With r2SCAN+rVV10 shifted to the HSE06 gap, we obtain for C10H20Cl2N2O2Si2 (space group No. 14) a refractive index at long wavelengths of 1.66, an electronic permittivity of 2.74, a refractive index at 589 nm of 1.67, a birefringence at long wavelengths of 0.103, a birefringence at 589 nm of 0.112 and a Abbe number of 49. Calculations on Cl2F4ReTl2 (space group No. 12) with r2SCAN+rVV10 shifted to the HSE06 gap yield a refractive index at long wavelengths of 1.91, an electronic permittivity of 3.64, a refractive index at 589 nm of 1.95, a birefringence at long wavelengths of 0.145, a birefringence at 589 nm of 0.161 and a Abbe number of 30.